1. BaAu2SnSb (I-4m2): r²SCAN+rVV10 ε2 at 0.5 eV excluding the intraband (Drude) term 104, ε2 at 0.75 eV excluding the intraband (Drude) term 57, ε2 at 1 eV excluding the intraband (Drude) term 36, ε2 at 1.25 eV excluding the intraband (Drude) term 20, ε2 at 1.5 eV excluding the intraband (Drude) term 15, ε2 at 2 eV excluding the intraband (Drude) term 9.2
2. AgAlCr4Te8 (F-43m): r²SCAN+rVV10 local magnetic moment on Ag -0.06 μ_B, local magnetic moment on Cr 3.14 μ_B
3. RbTlMn2Br8 (P-3): r²SCAN+U+rVV10 absolute local spin moment on Mn including SOC 4.35 μ_B
4. Ba2CoRhO6 (I4/mmm): r²SCAN+U d ln M/d ln V 0.02, K 143 GPa